Simulation summary

Formula; Symmetry; Case; Theory; Remark; Result
DyIrSi3 (dysprosium iridium silicide); I4mm, tetragonal; uniaxial [100] strain of -2%; PBEsol+SOC; -; magnetization M 0.90 μ_B/atom
Hg2Zn5STe6; R3m, rhombohedral; -; PBEsol; -; lowest zone-center optical phonon frequency (negative if imaginary) 16.48 cm⁻¹
Zr3SeS2H3Cl3; Cm, monoclinic; -; MACE-MPA-0+D3(BJ) (machine-learned potential); -; "highest Γ-point phonon frequency of the simulation cell 1199 cm⁻¹; energy of mixing ΔE_mix (reference states: ZrSHCl and ZrSeHCl, both in space group R3m) -1.375 meV per atom"
Mn-Co-Pd compound MnCo5Pd2; I4/mmm, tetragonal; -; HSE06; -; magnetization M 1.84 μ_B/atom
Ta-Nb-V compound Ta4NbV2; Cmmm, orthorhombic; -; r2SCAN; -; calculated band gap Eg 0.00 eV
Mg4Cd2Te3S3; P1, triclinic; -; DSH+SOC; -; calculated band gap Eg 2.93 eV
CsSr2O6I; R3, rhombohedral; -; PBEsol; -; "GH 21.19 GPa; aggregate Young's modulus Y (VRH) 56.98 GPa; C11 104.7 GPa; C12 51.50 GPa; C13 45.07 GPa; C33 70.49 GPa"
ordered Zn0.5Hg0.5S; Pmn21, orthorhombic; -; PET-OMAD-S (machine-learned potential); without LO-TO splitting; top zone-centre optical mode 325 cm⁻¹
Nb-V-Pd compound NbVPd2; P4/mmm, tetragonal; lattice parameters set to TaNbPd2 values; HSE06; -; "average DOS within approximately ±0.2 eV of the Fermi level 0.651 states/eV per atom; Fermi-surface average of vF 4.855 10⁵ m/s"
ordered BeTe0.25S0.75; Pm, monoclinic; -; HSE06; -; calculated lowest direct band-gap energy E_dir 2.481 eV
Fe2Al3; P-3m1; -; r2SCAN; not the ground state; lowest zone-center optical phonon frequency (negative if imaginary) 90.44 cm⁻¹
ZrIr2Zn; P4/mmm; -; PBEsol; -; "resistivity–mean free path product in the basal plane 24.01 10⁻¹⁶ Ω m²; ρ × λ parallel to the c axis 17.37 10⁻¹⁶ Ω m²; Poisson's ratio (Voigt–Reuss–Hill average) 0.327; longitudinal sound speed in the polycrystalline material 4.825 km s⁻¹; polycrystalline transverse sound velocity 2.448 km s⁻¹; elastic-constant Debye temperature TD 329.5 K"
Ti-Co-Ir-Al compound TiCoIrAl; Pmmm, orthorhombic; lattice parameters set to TiCoNiAl values; OFR2; -; "average DOS within approximately ±0.2 eV of the Fermi level 0.365 states/eV per atom; Fermi-surface average of vF 3.854 10⁵ m/s; spin polarization around the Fermi energy 74.80 %; maximum local spin moment 0.922 Bohr magnetons"
PdSnTe2; R-3m; -; SG4; without LO-TO splitting; top zone-centre optical mode 143 cm⁻¹
Nb2Tl; I4/mmm; -; MACE-MPA-0 (machine-learned potential); -; lowest zone-center optical phonon frequency (negative if imaginary) 103.9 cm⁻¹
TiSiC2; P-4m2; +1.6% uniaxial strain along [100]; HSE06; -; calculated lowest direct band-gap energy E_dir 1.720 eV
SnHf3CGe3; P3m1, trigonal; -; MS-B86bl; -; mean atomic volume 24.7 Å³/atom
BiS2 (bismuth sulfide); P-1, triclinic; -; SCAN+rVV10; -; mean atomic volume 26.7 Å³/atom
Zn3HgSe2STe; Pm, monoclinic; -; PET-OMat-S (machine-learned potential); -; ΔEf -0.50 eV/atom
AgC2SeSO6F6; P1; -; HSE06+D3(BJ); -; "average DOS within approximately ±0.4 eV of the Fermi level 0.115 states/eV per atom; energy of mixing ΔE_mix (reference states: AgC2S2O6F6 and AgC2Se2O6F6, both in space group P-1) -0.200 meV per atom"
YHOSe; P21/m, monoclinic; -1.5% biaxial strain parallel to (001); MACE-MPA-0+D3(BJ) (machine-learned potential); without LO-TO splitting; top zone-centre optical mode 3345 cm⁻¹
Al5As3Bi2; R3m, rhombohedral; lattice parameters set to Al5As3Sb2 values; WC; -; calculated band gap Eg 0.00 eV
Cu2ZnSnS4; I-4; -4.5% uniaxial strain along [001]; HSE06; -; calculated lowest direct band-gap energy E_dir 1.250 eV
Ca2Mg2Se3S; Amm2, orthorhombic; -; LDA; -; ΔEf -1.67 eV/atom